Simulation summary

| formula | symmetry | case | theory | remark | surface energy [J/m2] |
|---|---|---|---|---|---|
| (101̄0)-oriented intermetallic Ti₅Ru surface | #194 | slab thickness = 9.4 Å | r2SCAN | - | 1.7 |
| RbAuCdS₂ (rubidium gold cadmium sulfide) | #54 | (001) surface, slab thickness = 10.4 Å | PBEsol | - | 0.5 |
| CaRuCuSi₂ (calcium ruthenium copper silicide) | #119 | (100) surface, slab thickness = 8.0 Å | r2SCAN | - | 1.5 |
| ZrTaSi | I4/mmm | (001) surface, 7.3 Å film | GAM | doubtful: it includes the strain energy of another functional's geometry | 1.9 |
| MoNiB₂ (molybdenum nickel boride) | #62 | (001) surface, slab thickness = 13.4 Å | r2SCAN-L | doubtful: it includes the strain energy of another functional's geometry | 2.1 |
| Sc₂VC₂ (scandium vanadium carbide) | #15 | (010) surface, slab thickness = 4.8 Å | PBEsol | - | 2.2 |
| ScHf2Zr4 | R-3m | (11-20) surface, 4.8 Å film | PBEsol | - | 1.8 |
| PdAuIn2 | Fm-3m | (110) surface, 7.0 Å film | r2SCAN+rVV10 | - | 0.8 |
| Ag2AlTe3 | Cc | (010) surface, 13.3 Å film | LDA | doubtful: it includes the strain energy of another functional's geometry | 0.5 |
| InSn2Se4 | I-42d | (110) surface, 3.5 Å film | PBEsol | - | 0.4 |
| CdHg₂Zn₂S₅ (cadmium mercury zinc sulfide) | #160 | (112̄0) surface, slab thickness = 6.0 Å | PBEsol | - | 0.3 |
| (101)-oriented intermetallic V₄MoIr₅ surface | #123 | slab thickness = 8.1 Å | PBEsol | - | 3.2 |
| (100)-oriented tetragonal CsAgCl₂ surface | - | slab thickness = 7.4 Å | HSE06 | - | 0.2 |
| Au3SnBi3 | R-3 | (10-11) surface, 13.6 Å film | LDA | doubtful: it includes the strain energy of another functional's geometry | 0.4 |
| (001)-oriented barium tellurate surface | #14 | slab thickness = 20.3 Å | r2SCAN | - | 0.5 |
| (110)-oriented intermetallic Sc₃AuGa₂ surface | #123 | slab thickness = 7.2 Å | SOGGA | - | 1.4 |